crystal & symmetry & theory & result \\
\hline
SrPd2GaAs & P4/nmm & r2SCAN & N_4d(EF) of Sr in states/(eV·Sr atom) 0.55; N_4d(EF) of Pd in states/(eV·Pd atom) 0.45; N_4s(EF) of Ga in states/(eV·Ga atom) 0.059; N_4p(EF) of Ga in states/(eV·Ga atom) 0.68; N_4s(EF) of As in states/(eV·As atom) 0.039; N_4p(EF) of As in states/(eV·As atom) 0.77 \\
Pu-Ga compound PuGa2 & No. 191 & r2SCAN & N_6d(EF) of Pu in states/(eV·Pu atom) 0.32; N_5f(EF) of Pu in states/(eV·Pu atom) 1.56; N_4s(EF) of Ga in states/(eV·Ga atom) 0.022; N_4p(EF) of Ga in states/(eV·Ga atom) 0.15 \\
titanium manganese antimonide (TiMnSb) & No. 62 & r2SCAN & N_3d(EF) of Ti in states/(eV·Ti atom) 0.45; N_3d(EF) of Mn in states/(eV·Mn atom) 0.29; N_5s(EF) of Sb in states/(eV·Sb atom) 0.006; N_5p(EF) of Sb in states/(eV·Sb atom) 0.051 \\
lithium barium aluminum germanide (Li2BaAl2Ge2) & No. 166 & r2SCAN & N_5d(EF) of Ba in states/(eV·Ba atom) 0.35; N_3p(EF) of Al in states/(eV·Al atom) 0.065; N_4s(EF) of Ge in states/(eV·Ge atom) 0.023; N_4p(EF) of Ge in states/(eV·Ge atom) 0.12 \\